1. chalcopyrite silver aluminum selenide: r2SCAN heat of formation -0.74 eV per atom
2. HfGe2O6 (P42/mnm): r2SCAN heat of formation -2.39 eV per atom
3. PtI2 (P42/m): r²SCAN+rVV10 heat of formation -0.10 eV per atom [lab value: PtI2 (phase not stated): formation enthalpy -17.15 kJ/mol (298 K)]
4. sodium hexafluoroiridate(IV) (Na2IrF6) (P-31m): r2SCAN heat of formation -2.33 eV per atom
5. lithium thioantimonate (Li3SbS4) (R3c): r2SCAN heat of formation -0.95 eV per atom
6. BaIr2O6 (barium iridium oxide) (P-31m): r2SCAN heat of formation -1.41 eV per atom
7. Hf2Rh2SiTe (P-4m2): r2SCAN heat of formation -0.93 eV per atom
8. Sr2(BH4)3F (Cmcm): r2SCAN heat of formation -0.71 eV per atom
9. CsMoSe2 (cesium molybdenum selenide) (Immm): r2SCAN heat of formation -0.78 eV per atom
10. Fe3V5O12 (R3): r²SCAN+U heat of formation -2.22 eV per atom
11. LiFeCl3 (lithium iron chloride) (Fddd): r²SCAN+rVV10 heat of formation -1.53 eV per atom
12. Li2BaP2O7 (Cmm2): r2SCAN heat of formation -2.67 eV per atom
13. Rb2MnBr4 (rubidium manganese bromide) (I4/mmm): r²SCAN+rVV10 heat of formation -1.68 eV per atom
14. lithium carbonate (Li2CO3) (Cm): HSE06 heat of formation -1.95 eV per atom [lab value: Li2CO3 (C2/c): formation enthalpy -1215.9 kJ/mol (298 K)]
15. Ho-Au compound HoAu (Cmcm): r2SCAN heat of formation -0.99 eV per atom
16. OsSBr9 (R3): r²SCAN+rVV10 heat of formation -0.10 eV per atom
17. Ca2Ge3O8 (R-3m): HSE06 heat of formation -2.18 eV per atom
18. CsHP2O6 (P1): r2SCAN heat of formation -2.16 eV per atom
19. HfOsSi (Pnma): r2SCAN heat of formation -0.90 eV per atom
20. La-Ni-Sn compound La2Ni2Sn (Immm): r2SCAN heat of formation -0.53 eV per atom
21. IrF5 (C2/c): r2SCAN heat of formation -1.57 eV per atom
22. TaTe2Br6 (P-1): r²SCAN+rVV10 heat of formation -0.75 eV per atom
23. Sr4GeO6 (R-3c): HSE06 heat of formation -2.55 eV per atom
24. K2Cu(SO4)2·2H2O (P21/c): r²SCAN+rVV10 heat of formation -1.52 eV per atom
25. strontium manganite (SrMnO3) (P63mc): r²SCAN+U heat of formation -2.50 eV per atom
26. SrGa2P2 (strontium gallium phosphide) (R-3m): r2SCAN heat of formation -0.79 eV per atom
27. C2H2NI (Cm): r²SCAN+D4 heat of formation 0.03 eV per atom
28. Na2LiPt3 (P63/mmc): r2SCAN heat of formation -0.48 eV per atom
29. NaLi2Sb (sodium lithium antimonide) (Fm-3m): r²SCAN+rVV10 heat of formation -0.69 eV per atom
30. EuBeSbO5 (C2/c): r2SCAN heat of formation -2.43 eV per atom
31. Pd-Pb-Bi compound PdPb5Bi4 (I-4): r2SCAN heat of formation -0.02 eV per atom
32. SiPH6I (Cm): r²SCAN+D4 heat of formation -0.07 eV per atom